{"formula": "ordered InSe0.25S0.75", "sg": "No. 8", "case": "+1% (100) biaxial strain", "xc": "r2SCAN+D3(BJ)", "energy relative to the unstrained structure [meV atom⁻¹]": 1.549, "mean biaxial stress (tension positive) [GPa]": 0.894}
{"formula": "Ga4AlP4Sb", "sg": "No. 44", "case": "-3% (001) biaxial strain", "xc": "r²SCAN", "energy relative to the unstrained structure [meV atom⁻¹]": 17.57, "mean biaxial stress (tension positive) [GPa]": -4.464}
{"formula": "HfThCl8", "sg": "No. 119", "case": "+1.5% biaxial strain in (110), no Poisson relaxation", "xc": "PET-OMat-S (machine-learned potential)", "energy relative to the unstrained structure [meV atom⁻¹]": 2.526, "mean biaxial stress (tension positive) [GPa]": 0.995}
{"formula": "Cs2Cu2Cl2IBr", "sg": "No. 38", "case": "+3% strain applied along the [001] axis", "xc": "GGA-PBEsol", "energy relative to the unstrained structure [meV atom⁻¹]": 1.282, "uniaxial stress (+ tensile, − compressive) [GPa]": 0.448}
{"formula": "PbCdSn2Se4", "sg": "No. 10", "case": "+1.6% biaxial strain in (001), no Poisson relaxation", "xc": "BEEF-vdW", "energy relative to the unstrained structure [meV atom⁻¹]": 4.259, "mean biaxial stress (tension positive) [GPa]": 1.547}
{"formula": "HgTl2PbCl4", "sg": "No. 12", "case": "-2% (100) biaxial strain", "xc": "GGA-PBEsol", "energy relative to the unstrained structure [meV atom⁻¹]": 1.958, "mean biaxial stress (tension positive) [GPa]": -0.534}
{"formula": "YSc2InN4", "sg": "No. 25", "case": "-1% (010) biaxial strain", "xc": "optPBE-vdW", "energy relative to the unstrained structure [meV atom⁻¹]": 2.993, "mean biaxial stress (tension positive) [GPa]": -3.674}
{"formula": "TiPt6Pd", "sg": "No. 123", "case": "+2% biaxial strain in (001), no Poisson relaxation", "xc": "MACE-MPA-0 (machine-learned potential)", "energy relative to the unstrained structure [meV atom⁻¹]": 17.66, "mean biaxial stress (tension positive) [GPa]": 8.663}
{"formula": "orthorhombic SiS2", "case": "+3% strain applied along the [100] axis", "xc": "PBEsol+D3(BJ)", "remark": "doubtful: it relaxed to a cell whose proportions differ from the given one's by over 8%", "energy relative to the unstrained structure [meV atom⁻¹]": 0.361, "uniaxial stress (+ tensile, − compressive) [GPa]": 0.240}
{"formula": "Br2ICl", "sg": "No. 12", "case": "+3% biaxial strain in (001), no Poisson relaxation", "xc": "r2SCAN+D3(BJ)", "remark": "doubtful: it relaxed to a cell whose proportions differ from the given one's by over 8%", "energy relative to the unstrained structure [meV atom⁻¹]": 4.579, "mean biaxial stress (tension positive) [GPa]": 0.680}
{"formula": "Rb2CdF2I2", "sg": "No. 139", "case": "-1.5% biaxial strain in (001), no Poisson relaxation", "xc": "SOGGA", "energy relative to the unstrained structure [meV atom⁻¹]": 3.201, "mean biaxial stress (tension positive) [GPa]": -1.117}
{"formula": "Ga2AlP3", "sg": "I-4m2", "case": "+1.5% biaxial strain in the (001) plane, other dimensions held", "xc": "WC", "energy relative to the unstrained structure [meV atom⁻¹]": 5.503, "mean biaxial stress (tension positive) [GPa]": 2.773}